First-principles data

Hf6ZrNbN8 [C2] / OFR2 (remark: doubtful: it includes the strain energy of another functional's geometry) / ΔH_mix relative to Hf3NbN4 (C2/c) and Hf3ZrN4 (C2/c) -1.022 meV per atom